Computed values

With PET-OMAD-S (machine-learned potential), we obtain for hexagonal Y3RuGa3Ge2 (P-62m) (remark: without LO-TO splitting) a highest optical phonon frequency at Γ of 215 1/cm.
With PBEsol, we obtain for tetragonal Hf5Ru4Ni (P4/mmm) (remark: without LO-TO splitting) a highest optical phonon frequency at Γ of 212 1/cm.
Calculations on KCaBiI6 (P312) with PET-OMAD-S (machine-learned potential) (remark: without LO-TO splitting) yield a highest optical phonon frequency at Γ of 178 1/cm.
Calculations on tetragonal Zr3RuFe2 (P4/mmm) with PET-OMat-S (machine-learned potential) (remark: without LO-TO splitting) yield a highest optical phonon frequency at Γ of 253 1/cm.
Calculations on tetragonal CaNi4Si6 (I-42m) with MACE-MPA-0 (machine-learned potential) (remark: without LO-TO splitting) yield a highest optical phonon frequency at Γ of 421 1/cm.
With PET-OMat-S (machine-learned potential), we obtain for hexagonal SrCuP (P-6m2) (remark: without LO-TO splitting) a highest optical phonon frequency at Γ of 258 1/cm.
Calculations on monoclinic ZrTa8Nb2 (C2/m) with PET-MAD-S 1.6 (machine-learned potential) (remark: without LO-TO splitting) yield a highest optical phonon frequency at Γ of 171 1/cm.
Calculations on orthorhombic TaNbGe (Pnma) with SevenNet-l3i5 (machine-learned potential) (remark: without LO-TO splitting) yield a highest optical phonon frequency at Γ of 272 1/cm.
With SevenNet-0 (machine-learned potential), we obtain for orthorhombic MgZr3Pt2PdIn2 (Amm2) (remark: without LO-TO splitting) a highest optical phonon frequency at Γ of 266 1/cm.
With PBEsol, we obtain for Pd7Ag6 (R-3m) (remark: without LO-TO splitting) a highest optical phonon frequency at Γ of 309 1/cm.
With SevenNet-l3i5+D3(BJ) (machine-learned potential), we obtain for Ba2HgAsBi (Cmc21) (remark: without LO-TO splitting) a highest optical phonon frequency at Γ of 139 1/cm.
With PBEsol, we obtain for monoclinic Pb5SSe3Te (Cm) (remark: without LO-TO splitting) a highest optical phonon frequency at Γ of 177 1/cm.
With PET-OMat-S (machine-learned potential), we obtain for orthorhombic In2GaSb3 (Imm2) (remark: without LO-TO splitting) a highest optical phonon frequency at Γ of 191 1/cm.
With PBEsol, we obtain for tetragonal MnFe8 (I4/mmm) (remark: without LO-TO splitting) a highest optical phonon frequency at Γ of 317 1/cm.
With SevenNet-0 (machine-learned potential), we obtain for orthorhombic Co6Ni3Cu (Amm2) (remark: without LO-TO splitting) a highest optical phonon frequency at Γ of 269 1/cm.
Calculations on monoclinic Ru3Pt2Ni (Cm) with r²SCAN (remark: without LO-TO splitting) yield a highest optical phonon frequency at Γ of 253 1/cm.
With PBEsol, we obtain for orthorhombic Ga5NPAs3 (Imm2) (remark: without LO-TO splitting) a highest optical phonon frequency at Γ of 425 1/cm.
With PBEsol, we obtain for tetragonal TiMnSb (P4/nmm) (remark: without LO-TO splitting) a highest optical phonon frequency at Γ of 309 1/cm.
Calculations on monoclinic Y8IrZn2 (C2/m) with PBEsol (remark: without LO-TO splitting) yield a highest optical phonon frequency at Γ of 182 1/cm.
Calculations on hexagonal Y3Pt2AuZn3 (P-62m) with MACE-MPA-0 (machine-learned potential) (remark: without LO-TO splitting) yield a highest optical phonon frequency at Γ of 154 1/cm.
With PBEsol, we obtain for MnPdTe4 (C2/m) (remark: without LO-TO splitting) a highest optical phonon frequency at Γ of 231 1/cm.
With PBEsol, we obtain for hexagonal Ta3VN4 (P-6m2) (remark: without LO-TO splitting) a highest optical phonon frequency at Γ of 644 1/cm.
Calculations on tetragonal Zn2SnGeAs4 (I-4) with SevenNet-0 (machine-learned potential) (remark: without LO-TO splitting) yield a highest optical phonon frequency at Γ of 215 1/cm.
With PBEsol, we obtain for monoclinic SrScCuTe3 (P21/m) (remark: without LO-TO splitting) a highest optical phonon frequency at Γ of 236 1/cm.
Calculations on monoclinic Hf2TiN2 (C2/m) with PET-OMat-S (machine-learned potential) (remark: without LO-TO splitting) yield a highest optical phonon frequency at Γ of 582 1/cm.
Calculations on orthorhombic ZnP2 (Pna21) with PBEsol+D3(BJ) (remark: without LO-TO splitting) yield a highest optical phonon frequency at Γ of 482 1/cm.
Calculations on Cs5CuSb2 (R-3m) with MACE-MPA-0+D3(BJ) (machine-learned potential) (remark: without LO-TO splitting) yield a highest optical phonon frequency at Γ of 232 1/cm.
With MACE-MPA-0 (machine-learned potential), we obtain for hexagonal Y6MnAs2 (P-62m) (remark: without LO-TO splitting) a highest optical phonon frequency at Γ of 164 1/cm.
With PBEsol, we obtain for tetragonal Zr4AuAs (P4/mcc) (remark: without LO-TO splitting) a highest optical phonon frequency at Γ of 250 1/cm.
With MACE-MPA-0 (machine-learned potential), we obtain for tetragonal Ir8Pt (I4/mmm) (remark: without LO-TO splitting) a highest optical phonon frequency at Γ of 176 1/cm.
Calculations on CaLaS2 (P4/mmm) with PBEsol (remark: without LO-TO splitting) yield a highest optical phonon frequency at Γ of 278 1/cm.
With PBEsol, we obtain for trigonal SrNiTeO6 (P312) (remark: without LO-TO splitting) a highest optical phonon frequency at Γ of 676 1/cm.